Simulation summary

first transition state in the aqueous cleavage of the Si-Si bond of SiH2-SiH2 in the ring SiH2(SiH2)4 (a cluster model of amorphous silicon) by HF2⁻, 3 further explicit waters, etchant at 1 mol/L, associative path; at this point: Si-F forms and 2 H transfers by ωB97M-V/SMD//B3LYP-D4 → Si-Si Wiberg bond order (bond to the leaving group) 0.88, intrinsic atomic orbital charge on the central Si 0.41 e, intrinsic atomic orbital charge on the leaving Si 0.10 e, Si-F Wiberg bond order (forming bond) 0.18
the second intermediate in the aqueous cleavage of the Si-Si bond of SiH-Si across the dimer of a nine-atom cage cut from Si(100) and capped with H (a cluster model of silicon) by F⁻, 3 further explicit waters, etchant at 1 mol/L, associative path; at this point: with the bond broken and a new group on the center by ωB97M-V/SMD//B3LYP-D4 → Si-Si Wiberg bond order (bond to the leaving group) 0.05, intrinsic atomic orbital charge on the central Si 0.73 e, intrinsic atomic orbital charge on the leaving Si -0.44 e, Si-F Wiberg bond order (new bond) 0.57